Simulation summary

[r2SCAN+rVV10] Cr3Nb5Se20 (No. 1): smallest selenium–selenium separation d_min = 2.34 Å, dNN(Nb–Se) = 2.43 Å, dNN(Cr–Se) = 2.49 Å
[r2SCAN+U] Bi4Al7CrO18 (No. 3): dNN(Al–O) = 1.74 Å, dNN(Cr–O) = 1.95 Å, dNN(Bi–O) = 2.15 Å
[r²SCAN] La3Rh7Pt2 (No. 166): dNN(Rh–Pt) = 2.67 Å, smallest rhodium–rhodium separation d_min = 2.67 Å, dNN(La–Rh) = 3.07 Å, dNN(La–Pt) = 3.09 Å
[r2SCAN+rVV10] TlAuThTe3 (No. 63): dNN(Au–Te) = 2.77 Å, dNN(Th–Te) = 3.12 Å, dNN(Tl–Te) = 3.47 Å
[r²SCAN] ZrPtAl (Pnma): dNN(Pt–Al) = 2.54 Å, dNN(Zr–Pt) = 2.75 Å
[r²SCAN] MoCuAl2 (No. 123): dNN(Cu–Al) = 2.65 Å, dNN(Mo–Al) = 2.65 Å
[r²SCAN] RhZnGa (No. 12): smallest zinc–zinc separation d_min = 2.54 Å, dNN(Rh–Ga) = 2.57 Å
[r2SCAN+rVV10] RbTl2SF (No. 11): dNN(Tl–F) = 2.54 Å, dNN(Rb–F) = 2.71 Å, dNN(Tl–S) = 2.89 Å